Computed values

Compound	Space group	Case	Method	Remark	Result	expt.
MgZnGeO4	Cm	-	r2SCAN meta-GGA	-	absorption edge at α = 10 μm⁻¹ 4.541 eV; reflectivity at 589 nm 9.794 %; RI at 589 nm 1.911; optical constant k at λ = 589 nm 0.000; RI at 193 nm 2.071; optical constant k at λ = 193 nm 0.467	-
ilmenite zinc metastannate	-	[11-20], [0001] shear strain component = +1.5%	DFT (PBEsol)	-	absorption edge at α = 10 μm⁻¹ 3.264 eV; reflectivity at 589 nm 16.53 %; RI at 589 nm 2.366; optical constant k at λ = 589 nm 0.095; RI at 193 nm 2.282; optical constant k at λ = 193 nm 0.646	-
Sr2AlTaO6	P4/mmm	P4/mmm order with 33% unlike pairs	r2SCAN meta-GGA	-	absorption edge at α = 10 μm⁻¹ 4.028 eV; reflectivity at 589 nm 12.92 %; RI at 589 nm 2.122; optical constant k at λ = 589 nm 0.000; RI at 193 nm 1.944; optical constant k at λ = 193 nm 0.630	-
cadmium diarsenide	#98	-	DFT (PBEsol)	-	absorption edge at α = 10 μm⁻¹ 1.546 eV; reflectivity at 589 nm 51.02 %; RI at 589 nm 5.279; optical constant k at λ = 589 nm 1.921; RI at 193 nm 1.141; optical constant k at λ = 193 nm 2.244	-
Cu2AlBS4	#42	-	r2SCAN meta-GGA	-	absorption edge at α = 10 μm⁻¹ 3.298 eV; reflectivity at 589 nm 23.36 %; RI at 589 nm 2.870; optical constant k at λ = 589 nm 0.043; RI at 193 nm 2.726; optical constant k at λ = 193 nm 1.662	-
Au2GaAsSe4	#82	cell parameters taken from Ag2GaAsSe4	PBE0-1/3	-	absorption edge at α = 10 μm⁻¹ 2.527 eV; reflectivity at 589 nm 33.82 %; RI at 589 nm 3.779; optical constant k at λ = 589 nm 0.000; RI at 193 nm 2.259; optical constant k at λ = 193 nm 1.299	-
SrCu2SiS4	#121	-	DFT (PBEsol)	-	absorption edge at α = 10 μm⁻¹ 2.413 eV; reflectivity at 589 nm 29.44 %; RI at 589 nm 3.370; optical constant k at λ = 589 nm 0.086; RI at 193 nm 2.382; optical constant k at λ = 193 nm 1.838	-
Ca2MgO2I2	#12	-	HSE06 hybrid DFT	-	absorption edge at α = 10 μm⁻¹ 5.237 eV; reflectivity at 589 nm 11.52 %; RI at 589 nm 2.027; optical constant k at λ = 589 nm 0.000; RI at 193 nm 2.881; optical constant k at λ = 193 nm 1.107	-
Ag2Bi2ZrO4Se2	#139	-0.75% (001) biaxial strain	DFT (PBEsol)	-	absorption edge at α = 10 μm⁻¹ 1.423 eV; reflectivity at 589 nm 35.66 %; RI at 589 nm 3.824; RI at 193 nm 1.770; optical constant k at λ = 193 nm 1.894	-
In2PbZrO6	#146	cell parameters taken from Sc2PbZrO6	HSE06 hybrid DFT	-	absorption edge at α = 10 μm⁻¹ 4.239 eV; reflectivity at 589 nm 14.07 %; RI at 589 nm 2.201; optical constant k at λ = 589 nm 0.000; RI at 193 nm 2.703; optical constant k at λ = 193 nm 1.115	-
GaAl2B2P5	R3m	on the lattice of GaAl2B2As5	GW (G0W0@r2SCAN)	-	absorption edge at α = 10 μm⁻¹ 3.184 eV; reflectivity at 589 nm 27.54 %; RI at 589 nm 3.208; optical constant k at λ = 589 nm 0.021; RI at 193 nm 2.027; optical constant k at λ = 193 nm 3.150	-
Mg2PbZnS4	#6	-	r2SCAN meta-GGA	-	absorption edge at α = 10 μm⁻¹ 2.700 eV; reflectivity at 589 nm 20.93 %; RI at 589 nm 2.687; optical constant k at λ = 589 nm 0.000; RI at 193 nm 2.103; optical constant k at λ = 193 nm 1.546	-
Sb4Se2S3	#15	-	r2SCAN+D3(BJ)	-	absorption edge at α = 10 μm⁻¹ 1.592 eV; reflectivity at 589 nm 38.18 %; RI at 589 nm 3.856; RI at 193 nm 1.408; optical constant k at λ = 193 nm 1.820	-
MgAl2O4 spinel	Fd-3m	-	DFT (PBEsol)	doubtful: the k-mesh, or the interpolation on it, may be too coarse	absorption edge at α = 10 μm⁻¹ 5.770 eV	-
thortveitite-type scandium disilicate	-	at 10 GPa	evGW0@r2SCAN	-	absorption edge at α = 10 μm⁻¹ 8.968 eV; reflectivity at 589 nm 6.498 %; RI at 589 nm 1.684; optical constant k at λ = 589 nm 0.000; RI at 193 nm 1.826; optical constant k at λ = 193 nm 0.000	Sc2Si2O7 (thortveitite, C2/m) at ambient pressure: refractive index = 1.809 (single crystal, at 589 nm, greatest principal value)
NaCdF3	R3c	+1% uniaxial strain along [11-20]	HSE06 hybrid DFT	-	absorption edge at α = 10 μm⁻¹ 6.936 eV; reflectivity at 589 nm 2.499 %; RI at 589 nm 1.376; optical constant k at λ = 589 nm 0.000; RI at 193 nm 1.577; optical constant k at λ = 193 nm 0.032	-
HgZnSi2O6	#156	-	r2SCAN meta-GGA	-	absorption edge at α = 10 μm⁻¹ 3.032 eV; reflectivity at 589 nm 15.22 %; RI at 589 nm 2.257; optical constant k at λ = 589 nm 0.200; RI at 193 nm 2.065; optical constant k at λ = 193 nm 0.734	-
molybdenum diselenide	#187	at 0.5 GPa	rev-vdW-DF2	-	absorption edge at α = 10 μm⁻¹ 1.706 eV; reflectivity at 589 nm 46.70 %; RI at 589 nm 4.922; optical constant k at λ = 589 nm 1.367; RI at 193 nm 1.130; optical constant k at λ = 193 nm 1.841	MoSe2 (P63/mmc) at ambient pressure: refractive index = 4.22
Al4S2Se3Te	Pm	-	r2SCAN+D3(BJ)	-	absorption edge at α = 10 μm⁻¹ 3.057 eV; reflectivity at 589 nm 24.25 %; RI at 589 nm 2.929; optical constant k at λ = 589 nm 0.168; RI at 193 nm 2.400; optical constant k at λ = 193 nm 2.315	-
octahydridosilsesquioxane (Si2O3H2)	-	-	rev-vdW-DF2	-	absorption edge at α = 10 μm⁻¹ 7.044 eV; reflectivity at 589 nm 5.769 %; RI at 589 nm 1.632; optical constant k at λ = 589 nm 0.000; RI at 193 nm 1.986; optical constant k at λ = 193 nm 0.001	-
NaLiTiTeO6	#146	-	mBJ	-	absorption edge at α = 10 μm⁻¹ 4.851 eV; reflectivity at 589 nm 8.546 %; RI at 589 nm 1.826; optical constant k at λ = 589 nm 0.000; RI at 193 nm 2.195; optical constant k at λ = 193 nm 0.716	-
lanthanum gallate	#221	-	HSE06 hybrid DFT	-	absorption edge at α = 10 μm⁻¹ 5.623 eV; reflectivity at 589 nm 14.01 %; RI at 589 nm 2.196; optical constant k at λ = 589 nm 0.000; RI at 193 nm 2.982; optical constant k at λ = 193 nm 0.819	-
SbP3	#146	-	r2SCAN meta-GGA	-	absorption edge at α = 10 μm⁻¹ 1.277 eV; reflectivity at 589 nm 54.87 %; RI at 589 nm 5.061; optical constant k at λ = 589 nm 2.850; RI at 193 nm 1.446; optical constant k at λ = 193 nm 2.567	-
Fr2PtF6	#225	cell parameters taken from Fr2NiF6	r2SCAN meta-GGA	-	absorption edge at α = 10 μm⁻¹ 5.459 eV; reflectivity at 589 nm 6.249 %; RI at 589 nm 1.667; optical constant k at λ = 589 nm 0.000; RI at 193 nm 2.373; optical constant k at λ = 193 nm 0.009	-